First-principles data

## HfCo2Ga (P4/mmm), Au substituting for Co, 1 in 16
r2SCAN+SOC results
remark: doubtful: the average over energy may be far from the value at the Fermi level itself, and can even change the other way
density of states within about 0.4 eV of the Fermi energy: 0.667 states/eV per atom

## Ga3 Pt4 Sn1 Sr2 (P4̄m2), Ge_{Sn}, on 1 of 4 sublattice sites
HSEsol results
density of states within about 0.4 eV of the Fermi energy: 0.404 states/eV per atom

## Ta2WC3 (I4/mmm)
PBEsol results
E_f: -0.39 eV per atom

## Ba1 Bi1 Ge1 Pt2 (P2₁/m)
HSE06 results
remark: doubtful: it includes the strain energy of another functional's geometry
E_f: -0.80 eV per atom